Calculated properties

Y2Pd2Zn3 (C2/m)
functional: r2SCAN
imaginary dielectric function ε_2 (interband only) at 0.5 eV: 67
imaginary dielectric function ε_2 (interband only) at 0.75 eV: 60
imaginary dielectric function ε_2 (interband only) at 1 eV: 43
imaginary dielectric function ε_2 (interband only) at 1.25 eV: 30
imaginary dielectric function ε_2 (interband only) at 1.5 eV: 22
imaginary dielectric function ε_2 (interband only) at 2 eV: 16

La4ZnGa2 (R-3m)
functional: r2SCAN
imaginary dielectric function ε_2 (interband only) at 3 eV: 12
imaginary dielectric function ε_2 (interband only) at 5 eV: 5.2

Pr2Pd2Cd (P4/mbm)
functional: r2SCAN
imaginary dielectric function ε_2 (interband only) at 0.5 eV: 67
imaginary dielectric function ε_2 (interband only) at 0.75 eV: 53
imaginary dielectric function ε_2 (interband only) at 1 eV: 44
imaginary dielectric function ε_2 (interband only) at 1.25 eV: 27
imaginary dielectric function ε_2 (interband only) at 1.5 eV: 18
imaginary dielectric function ε_2 (interband only) at 2 eV: 13

Y3Ir2Si3 (Cmcm)
functional: r2SCAN
imaginary dielectric function ε_2 (interband only) at 3 eV: 12
imaginary dielectric function ε_2 (interband only) at 5 eV: 8.4

Zr3Ir2 (P-3m1)
functional: r2SCAN
imaginary dielectric function ε_2 (interband only) at 0.5 eV: 39
imaginary dielectric function ε_2 (interband only) at 0.75 eV: 28
imaginary dielectric function ε_2 (interband only) at 1 eV: 25
imaginary dielectric function ε_2 (interband only) at 1.25 eV: 23
imaginary dielectric function ε_2 (interband only) at 1.5 eV: 21
imaginary dielectric function ε_2 (interband only) at 2 eV: 17

Sc5Ir2 (C2/c)
functional: r2SCAN
imaginary dielectric function ε_2 (interband only) at 0.5 eV: 85
imaginary dielectric function ε_2 (interband only) at 0.75 eV: 45
imaginary dielectric function ε_2 (interband only) at 1 eV: 26
imaginary dielectric function ε_2 (interband only) at 1.25 eV: 20
imaginary dielectric function ε_2 (interband only) at 1.5 eV: 21
imaginary dielectric function ε_2 (interband only) at 2 eV: 18

SrPtSn2 (P21/m)
functional: r2SCAN
imaginary dielectric function ε_2 (interband only) at 3 eV: 10
imaginary dielectric function ε_2 (interband only) at 5 eV: 6.0

Ca2PdPt4Ge3 (P-4m2)
functional: r2SCAN
imaginary dielectric function ε_2 (interband only) at 3 eV: 8.7
imaginary dielectric function ε_2 (interband only) at 5 eV: 6.9

Y2Ni2Si3 (Cmcm)
functional: r2SCAN
imaginary dielectric function ε_2 (interband only) at 0.5 eV: 34
imaginary dielectric function ε_2 (interband only) at 0.75 eV: 27
imaginary dielectric function ε_2 (interband only) at 1 eV: 24
imaginary dielectric function ε_2 (interband only) at 1.25 eV: 28
imaginary dielectric function ε_2 (interband only) at 1.5 eV: 19
imaginary dielectric function ε_2 (interband only) at 2 eV: 18

La2Rh3IrGa4 (P-4m2)
functional: r2SCAN
imaginary dielectric function ε_2 (interband only) at 3 eV: 11
imaginary dielectric function ε_2 (interband only) at 5 eV: 7.4

MgPd8Te2 (C2/m)
functional: r2SCAN
imaginary dielectric function ε_2 (interband only) at 3 eV: 11
imaginary dielectric function ε_2 (interband only) at 5 eV: 5.1

Pt8InAl2 (C2/m)
functional: r2SCAN
imaginary dielectric function ε_2 (interband only) at 0.5 eV: 83
imaginary dielectric function ε_2 (interband only) at 0.75 eV: 52
imaginary dielectric function ε_2 (interband only) at 1 eV: 45
imaginary dielectric function ε_2 (interband only) at 1.25 eV: 38
imaginary dielectric function ε_2 (interband only) at 1.5 eV: 32
imaginary dielectric function ε_2 (interband only) at 2 eV: 22

Ce2Rh6H (Fm-3m)
functional: r2SCAN
imaginary dielectric function ε_2 (interband only) at 3 eV: 24
imaginary dielectric function ε_2 (interband only) at 5 eV: 20

Hf6NiP2 (P-62m)
functional: r2SCAN
imaginary dielectric function ε_2 (interband only) at 0.5 eV: 51
imaginary dielectric function ε_2 (interband only) at 0.75 eV: 28
imaginary dielectric function ε_2 (interband only) at 1 eV: 24
imaginary dielectric function ε_2 (interband only) at 1.25 eV: 26
imaginary dielectric function ε_2 (interband only) at 1.5 eV: 29
imaginary dielectric function ε_2 (interband only) at 2 eV: 23

AgAu7In2Bi2 (C2/m)
functional: r2SCAN
imaginary dielectric function ε_2 (interband only) at 3 eV: 6.4
imaginary dielectric function ε_2 (interband only) at 5 eV: 4.5

Os2Al3 (I4/mmm)
functional: r2SCAN
imaginary dielectric function ε_2 (interband only) at 3 eV: 9.8
imaginary dielectric function ε_2 (interband only) at 5 eV: 11

Pd2AuGe4 (R-3m)
functional: r2SCAN
imaginary dielectric function ε_2 (interband only) at 0.5 eV: 80
imaginary dielectric function ε_2 (interband only) at 0.75 eV: 47
imaginary dielectric function ε_2 (interband only) at 1 eV: 33
imaginary dielectric function ε_2 (interband only) at 1.25 eV: 32
imaginary dielectric function ε_2 (interband only) at 1.5 eV: 25
imaginary dielectric function ε_2 (interband only) at 2 eV: 23

YNi6Ga4 (P-6m2)
functional: r2SCAN
imaginary dielectric function ε_2 (interband only) at 0.5 eV: 64
imaginary dielectric function ε_2 (interband only) at 0.75 eV: 48
imaginary dielectric function ε_2 (interband only) at 1 eV: 42
imaginary dielectric function ε_2 (interband only) at 1.25 eV: 34
imaginary dielectric function ε_2 (interband only) at 1.5 eV: 25
imaginary dielectric function ε_2 (interband only) at 2 eV: 17

Zr2GaN (P63/mmc)
functional: r2SCAN
imaginary dielectric function ε_2 (interband only) at 3 eV: 13
imaginary dielectric function ε_2 (interband only) at 5 eV: 6.7

Sc2Ga2Sn (P4/mbm)
functional: r2SCAN
imaginary dielectric function ε_2 (interband only) at 0.5 eV: 75
imaginary dielectric function ε_2 (interband only) at 0.75 eV: 51
imaginary dielectric function ε_2 (interband only) at 1 eV: 31
imaginary dielectric function ε_2 (interband only) at 1.25 eV: 41
imaginary dielectric function ε_2 (interband only) at 1.5 eV: 28
imaginary dielectric function ε_2 (interband only) at 2 eV: 26

Ca6Ag5Ge (Cmmm)
functional: r2SCAN
imaginary dielectric function ε_2 (interband only) at 3 eV: 4.7
imaginary dielectric function ε_2 (interband only) at 5 eV: 3.7

CsLuAgTe3 (Cmcm)
functional: r²SCAN+rVV10
imaginary dielectric function ε_2 (interband only) at 0.5 eV: 16
imaginary dielectric function ε_2 (interband only) at 0.75 eV: 8.0
imaginary dielectric function ε_2 (interband only) at 1 eV: 5.0
imaginary dielectric function ε_2 (interband only) at 1.25 eV: 4.3
imaginary dielectric function ε_2 (interband only) at 1.5 eV: 2.4
imaginary dielectric function ε_2 (interband only) at 2 eV: 0.55

Sc3S2 (R-3m)
functional: r2SCAN
imaginary dielectric function ε_2 (interband only) at 3 eV: 5.1
imaginary dielectric function ε_2 (interband only) at 5 eV: 4.4

Zr5W (Cm)
functional: r2SCAN
imaginary dielectric function ε_2 (interband only) at 0.5 eV: 119
imaginary dielectric function ε_2 (interband only) at 0.75 eV: 68
imaginary dielectric function ε_2 (interband only) at 1 eV: 41
imaginary dielectric function ε_2 (interband only) at 1.25 eV: 31
imaginary dielectric function ε_2 (interband only) at 1.5 eV: 25
imaginary dielectric function ε_2 (interband only) at 2 eV: 19